Simulation summary

Q: What does RPBE give for O at the fcc Au Σ5 (310)[001] symmetric tilt GB (one solute atom per 0.54 nm²) (remark: the same calculation in r2SCAN missed its lab check; may depend strongly on the coverage)?
A: The E_seg at the most stable segregation site, relative to an interstitial site in bulk Au (negative if bound) is -0.57 eV.